(100) Sc₂FeGe₂ surface [C2/m], outermost layer Ge, subsurface Sc and Ge by r2SCAN -> work function 3.8 eV
Ca₂MgAs₂ [Cmc2₁], C atom occupying an As lattice site (CAs), site 4a: 0 0.18 0.75 by r2SCAN+rVV10 with HSE06 band edges (remark: further charges may be stable) -> transition level above valence band (0/-1) 0.53 eV, transition level below conduction band (0/-1) 1.37 eV